First-principles data

1. trigonal Na2LiFeH6 (P-3m1), 120° spiral magnetic order: DFT-LDA highest spin moment of any atom 0.993 μ_B